Task: estimate the TASK result for B replacing one Si atom near the interface of the SiO₂/Si(001) stack after H addition (7.8 Å into the Si from interface 1) (remark: one site in one model; one charge is only metastable; the same calculation in HSE06 missed its lab check).
Answer: E_t − E_v (0/-1), Si 1.20 eV

Task: estimate the TASK result for vacant O site near the junction of HfSiO₄ with the (001) surface of Si (1.2 Å into the amorphous HfSiO4 from interface 2, the lower (001) face of Si against HfSiO4, at a site bonded to 1 Hf + 1 Si) (remark: one site in one model; one charge is only metastable; not converged with the cell's size; a lower structure may be missing; the same calculation in HSE06 missed its lab check).
Answer: E_t − E_v (+2/+1), Si -0.32 eV and E_t − E_v (+2/0), Si -0.53 eV

Q: What does r²SCAN give for a Si vacancy with added 4 H near the interface of Si4O5N2 on Si(001) (1.0 Å into the Si from interface 1) (remark: one site in one model; a metastable level in HSE06; the defect moves or rebonds away from this site; the same calculation in HSE06 missed its lab check)?
A: The E_t − E_v (+2/+1), Si is 0.18 eV.

Task: estimate the HSE06 result for a V_N carrying 2 extra H atoms near the Si₃N₄/Si(001) heterointerface (0.3 Å into the amorphous Si3N4 from interface 1) (remark: one site in one model; this method missed its lab check).
Answer: E_t − E_v (+1/-1), Si 1.04 eV

Task: estimate the TASK result for N on Si's site near the interface of HfO2 on Si(001) (1.8 Å into the Si from interface 1, the upper (001) face of Si against HfO2) (remark: one site in one model; one charge is only metastable; includes a wider rearrangement of the stack; its rebonding leaves an atom further out short of a bond; the same calculation in HSE06 missed its lab check).
Answer: E_t − E_v (-1/-2), Si 2.83 eV